First-principles data

Calculations on wurtzite Zn0.67Mg0.33O with Ga on 12.5% of the cation sites and compensating vacancies on 6.25% of the cation sites (stress-free, one quasi-random Zn23Mg16Ga6O48 cell, single domain) with PBEsol (remark: not checked against measurements) yield a piezoelectric tensor element e33 of 1.68 C/m2, a piezoelectric tensor element e31 of -0.65 C/m2, a piezoelectric tensor element e15 of -0.40 C/m2 and a substrate-clamped piezoelectric coefficient (e31,f) of -1.76 C/m2.

With PBEsol, we obtain for La–Ga co-doped polar o-phase Hf₀.₅Zr₀.₅O₂ (Pca2_1) with La on 3.12% and Ga on 3.12% of cation sites, compensated by vacancies on 1.56% of O sites (zero stress, single Hf₁₅Zr₁₅LaGaO₆₃ SQS, single domain, axis 1 ∥ long axis, axis 3 ∥ P (fluorite reference)) (remark: not checked against measurements) a piezoelectric tensor element e33 of -1.57 C/m2, a piezoelectric tensor element e31 of -1.40 C/m2, a piezoelectric tensor element e32 of -1.66 C/m2, a piezoelectric tensor element e15 of -0.18 C/m2 and a piezoelectric tensor element e24 of 0.58 C/m2.